* MgZn2S3 (Imm2), (010) surface, 5.8 Å film: LDA (remark: doubtful: it includes the strain energy of another functional's geometry) surface energy 0.74 J/m2
* BaAu2AlSn (P4/nmm), neutral Sn-on-Au antisite (9-fold site), 30-atom cell: HSE06 (remark: doubtful: a label or description may not fit the structure that was computed) density of states within about 0.4 eV of the Fermi level 0.421 states/eV per atom